- Li8NbO6 (space group R-3): r2SCAN (remark: doubtful: it includes the strain energy of another functional's geometry) formation energy -2.17 eV per atom